DFT results

At the ωB97M-V//ωB97X-D3(BJ) level, the gas-phase reaction MoO2Br2 + Si(OH)(NH2)3 → MoO2(OSi(NH2)3)Br + HBr (second reactant: a molecular model of a silanol on nitride; surface modeled: silicon nitride) (remark: not checked against measurements; another of the model's groups binds in the highest saddle, which may lie too low) shows an activation enthalpy at 298 K (from separated reactants, singlet path) of -7.7 kJ/mol.